Computed values

When the (100) surface of B11 TiAg (7.2 Å slab) is calculated with GGA-PBEsol (remark: doubtful), the density of electronic states g(E) within roughly 0.2 eV on either side of the Fermi level is 0.936 states/eV per atom.
When Ce substituting for Si in beta-Si3N4 (P63/m) (1 in 12) is calculated with GGA-PBEsol, the energy of substitution is 2.9 eV.
We ran DFT-LDA on the (11$\bar{2}$0) surface of InAlAsSb (R3m) (7.9 Å slab) and found that its density of electronic states g(E) within roughly 0.2 eV on either side of the Fermi level is 0.259 states/eV per atom.
We ran GGA-PBEsol on the (11$\bar{2}$0) surface of HfZrCN (R3m) (8.1 Å slab) and found that its surface formation energy is 3.3 J/m2.
We ran DFT-LDA on a neutral As-on-Mg antisite (AsMg) in MgZn$_2$As$_2$P$_4$ (P$\bar{4}$2m) (36-atom supercell) and found that its density of electronic states g(E) within roughly 0.4 eV on either side of the Fermi level is 0.294 states/eV per atom.
When a neutral C vacancy (VC) (site 1 of 3) in hafnium niobium carbide (Hf$_5$NbC$_6$) (P$\bar{3}$m1) (48-atom supercell) is calculated with r2SCAN+rVV10, the density of electronic states g(E) within roughly 0.4 eV on either side of the Fermi level is 0.214 states/eV per atom.
When Y4Sc2InGaN8 (Cm) is calculated with GGA-PBEsol, the formation energy is -1.4 eV per atom.
We ran revPBE on the (100) surface of SrPbZrTiO6 (I-4) (8.6 Å film) and found that its VBM depth below vacuum is 5.5 eV.
When the Fe-Pd-Ni compound FePdNi (Imm2) is calculated with GGA-PBEsol, the average volume per atom is 12 Å3/atom.
We ran GGA-PBEsol on the (110) surface of aluminum arsenide (AlAs) (14.2 Å slab) and found that its surface formation energy is 0.8 J/m2.
When a film, in (010) orientation, of Ta-W-Mo compound TaWMo (thickness ≈ 14 Å, indices referred to the ordered cell, Ti substituted for the outermost Mo) is calculated with GGA-PBEsol, the density of electronic states g(E) within roughly 0.2 eV on either side of the Fermi level is 1.115 states/eV per atom.
When the (11$\bar{2}$0) surface of InAlNSb (P3m1) (7.8 Å slab) is calculated with PET-OMAD-S (machine-learned potential), the surface formation energy is 0.2 J/m2.
We ran HSE06@PBE on the (11$\bar{2}$0) surface of calcium strontium fluoride (CaSrF$_4$) (R$\bar{3}$m) (5.9 Å slab) and found that its VBM depth below vacuum is 8.1 eV.
We ran MACE-MPA-0 (machine-learned potential) on RhCo (P63/mmc) (remark: without LO-TO splitting) and found that its highest Γ-point phonon frequency is 238 1/cm.
When substitutional Bi on the Sb site (BiSb) in magnesium gallium antimonide (Mg$_6$GaSb) (Pmm2) (substitution level 1/4) is calculated with PBE+D4, the density of electronic states g(E) within roughly 0.4 eV on either side of the Fermi level is 0.434 states/eV per atom.
When the (11$\bar{2}$0) surface of trigonal Ti$_2$C (R$\bar{3}$m) (6.1 Å slab) is calculated with PET-MAD-S 1.6 (machine-learned potential), the surface formation energy is 3.2 J/m2.
We ran PBE+D3(BJ) on a sheet of Janus SnSSe (P3m1) (4 layers) (remark: doubtful) and found that its VBM depth below vacuum is 6.4 eV.
We ran WC on a neutral Ta-on-W antisite (TaW) in tantalum tungsten telluride (TaWTe$_4$) (P$\bar{6}$m2) (24-atom supercell) (remark: doubtful) and found that its density of electronic states g(E) within roughly 0.4 eV on either side of the Fermi level is 0.593 states/eV per atom.
When YScP$_2$O$_8$ (I$\bar{4}$m2) is calculated with GGA-PBEsol, the static dielectric constant ε$_0$ is 11.
When the (11$\bar{2}$0) surface of Si$_3$C (P3m1) (8.4 Å slab) is calculated with PET-OMat-S (machine-learned potential), the surface formation energy is 0.7 J/m2.
When the (11$\bar{2}$0) surface of TiSiC$_2$ (P6$_3$mc) (8.0 Å slab) is calculated with PET-OMAD-S (machine-learned potential), the surface formation energy is 1.9 J/m2.
When the (11$\bar{2}$0) surface of MgHg$_2$S$_2$Se (P3m1) (6.3 Å slab) is calculated with HSE, the theoretical lowest direct band-gap energy E$_{dir}$ is 2.269 eV.
When In$_3$Al$_2$AsSb$_4$ (Imm2) is calculated with r²SCAN, the theoretical energy gap is 0.6 eV.
When the (100) surface of LaCoSi (P4/nmm) (10.1 Å film) is calculated with GGA-PBE, the total magnetic moment per atom is 0.0 μ_B/atom.